amorphous InGaZnO4 (cooled at 270 K/ps), O atom (bonded to 1 In and 2 Ga; to 1 In, 2 Ga and 1 Zn without the defect; 2.82 Å from the defect) at an O vacancy holding two H (charge 0; as two H on metals; the missing O was bonded to 1 In, 1 Ga and 2 Zn; nearest metals Ga at 1.9 Å, Zn at 2.1 Å, Zn at 3.1 Å, In at 3.3 Å and In at 3.4 Å)
functional: DFT-r2SCAN
remark: such values missed their lab check; a learned potential made the glass; includes a lasting rearrangement of the glass
¹⁷O quadrupolar coupling constant C_Q: 4.27 MHz
asymmetry parameter η of the electric field gradient tensor: 0.71